formula; system; theory; remark; barrier to permeation (highest point of the easiest path through the glass, relative to the free gas, median over 5 cells) [eV]; barrier to permeation with zero-point energy (highest point of the easiest path through the glass, relative to the free gas, median over 5 cells) [eV]; barrier to diffusion (highest point of the easiest path through the glass, relative to the lowest site, median over 5 cells) [eV]; barrier to diffusion with zero-point energy (highest point of the easiest path through the glass, relative to the lowest site, median over 5 cells) [eV]
densified vitreous SiO2; one Ne atom; r²SCAN+rVV10; "not checked against measurements; the glass is a bond-switching model"; 0.82; 0.86; 0.98; 1.00